* intermetallic Hf2CoAl8 [P4/mmm, No. 123], titanium-on-hafnium substitution, substituted fraction x = 1/8: DFT (PBEsol) energy of substitution 0.12 eV
* Heusler Co2MnGa [Fm-3m], (110) surface, 8.0 Å film: r2SCAN meta-GGA (remark: doubtful) work function Φ 4.70 eV
* MgCu2-type YbFe2, nickel-on-iron substitution, substituted fraction x = 1/16: DFT (PBEsol) cell parameter a 6.982 Å, average bond length at the dopant site (6 nearest neighbors) 2.530 Å, per-atom volume change ΔV/V_0 0.146 %
* Ge7S2SeTe4 [Cm, No. 8], neutral vacant sulfur site (site 1 of 2), 42-atom host supercell: BEEF-vdW theoretical energy gap between occupied and unoccupied states 0.000 eV